Compound, Symmetry, Case, Theory, Remark, Defect formation energy [eV]
Y8SiBi3Te4, R-3m, "neutral vacancy on the yttrium sublattice (next to 2 Bi, 1 Si and 3 Te), 32-atom supercell, elemental reference states", PBEsol, -, 2.6
Sc4Al3N7, Cm, "neutral Sc vacancy (site 2 of 4), 42-atom cell, from the pure elements", r2SCAN, -, 9.4
Sc2Zr2BiAs, I4mm, "neutral antisite zirconium on the scandium sublattice (9-fold site), 30-atom supercell, elemental reference states", r2SCAN, -, 0.2
RuGaF6, R-3, "neutral vacancy on the ruthenium sublattice, 32-atom supercell, elemental reference states", SevenNet-l3i5 (machine-learned potential), -, 2.7
ScTiCu4GaAl, P4/mmm, "neutral Al vacancy, 32-atom cell, from the pure elements", PBEsol, -, 3.0
NaScIn2Cl6, R3, "neutral indium interstitial, 30-atom supercell, elemental reference states", HSE06, doubtful: it includes the strain energy of another functional's geometry, 2.0
InPb2I5, Fmmm, "neutral antisite iodine on the lead sublattice (site 2 of 2), 32-atom supercell, elemental reference states", PET-OMAD-S (machine-learned potential), doubtful: the cell's symmetry or starting geometry may have kept it from a lower structure, 2.4
KAg3CdC6N6, P312, "neutral H interstitial, 34-atom cell, from the pure elements", r2SCAN, doubtful: it relaxed to a cell whose proportions differ from the given one's by over 8%, 1.5